DFT-PBEsol predicts that AsBe2Ge2P3 (C2) has a bulk elastic modulus of 86 GPa.
rev-vdW-DF2 predicts that W2CrTe4Se2 (P3m1) (spins alternating (0001) planes) has a magnetic moment of 0.00 μB per atom.
DFT-PBEsol gives O3SSr4 (P-43m) (remark: without LO-TO splitting) an ω_max(Γ) of 370 cm⁻¹.
DFT-r2SCAN gives CV2W (Cmcm) (+2% [100] uniaxial strain) a theoretical bandgap of 0.00 eV.